DFT results

r²SCAN+SOC run on CsLi2CeCl6 (R-3) finished: largest spin moment on one atom = 0.988 μB, largest orbital moment on one atom, in size = 0.192 μB
AM05 run on NaHSe (sodium hydrogen selenide) (No. 11) finished: bulk modulus = 18 GPa
r2SCAN run on HfSi5C6 (No. 146), under biaxial strain of +1.5% in the (0001) plane finished: lowest optical phonon at the zone centre (negative if imaginary) = 126.0 cm⁻¹, mean electronic relative permittivity = 7.930, long-wavelength refractive index (mean over directions) = 2.816, birefringence (extraordinary less ordinary index) = 0.070
r²SCAN+rVV10 run on Sr2Cr3As2O2 (I-4m2), at 8 GPa finished: net magnetic moment = 0.34 μB/atom
PBEsol run on L1₂-ordered Pt3Ag, +1.6% uniaxial deformation along [001] (remark: without LO-TO splitting) finished: highest zone-center phonon frequency = 205 cm-1
HSE06 run on MgHg2Be3S6 (No. 8) finished: calculated band gap = 2.60 eV
HSE06 run on Mo2H (No. 141) finished: bulk modulus = 257 GPa
WC run on Zn2Sn3O8 (No. 12) finished: calculated band gap = 1.28 eV
r2SCAN run on Sr5S4Se (No. 12) finished: hole mass (harmonic mean over directions) = 0.556 m_e
PBEsol run on ScNb2Mn3 (No. 123) finished: bulk modulus = 175 GPa
PBEsol run on Mg5ZnSe6 (Cm) finished: mean electron effective mass = 0.17 m_e
PBEsol+D3(BJ) run on CsAlC2S5O (P1) finished: energy of mixing from CsAlC2O6 and CsAlC2S6 in the R-3 structure = 35.77 meV/atom
PBEsol run on InGaMgO4 (No. 74) finished: static dielectric constant = 10.6
PBEsol run on CsRb3As4H4 (No. 1) (remark: doubtful: it relaxed to a cell whose proportions differ from the given one's by over 8%) finished: mean electron effective mass = 0.38 m_e
rVV10 run on As2Se3 (arsenic triselenide) (No. 164), +2.4% equibiaxial strain in (0001), other strain components zero finished: energy relative to the unstrained cell = 10.37 meV/atom, mean in-plane stress, positive in tension = 2.667 GPa
DSH run on ScGaAl2N4 (No. 6), 8 GPa finished: calculated smallest direct gap = 5.064 eV
r2SCAN run on MgWPd6 (No. 123) finished: phonon-limited resistivity at 300 K = 38.6 μΩ cm
r2SCAN run on TaAsO5 (No. 129), -3.6% uniaxial deformation along [110] finished: energy relative to the unstrained cell = 8.242 meV/atom, uniaxial stress, positive in tension = -5.595 GPa
N12 run on SnZn3Se2Te2 (No. 160) finished: calculated band gap = 0.38 eV
PBEsol run on LaIrPt (No. 74), fixed LaIrNi cell finished: density of states within about 0.2 eV of the Fermi level = 0.607 states/eV per atom, Drude plasma energy (mean over directions) = 3.991 eV, resistivity times mean free path, ρλ (mean over directions) = 13.47 10⁻¹⁶ Ω m²
HSE06+D3(BJ) run on NbSnS2Se2 (P-3m1) finished: formation energy = -0.75 eV/atom
HISS run on In2AlGaTe4 (I-42m) (remark: without LO-TO splitting) finished: highest zone-center phonon frequency = 343 cm-1
DD-RSH-CAM run on Mg3ZnO4 (No. 47) finished: calculated smallest direct gap = 7.149 eV
HISS run on Ti2W (No. 139), under biaxial strain of +1.5% in the (001) plane finished: density of states within about 0.2 eV of the Fermi level = 1.042 states/eV per atom, mean Fermi velocity = 3.175 10⁵ m/s, energy relative to the unstrained cell = 4.775 meV/atom, mean in-plane stress, positive in tension = 2.553 GPa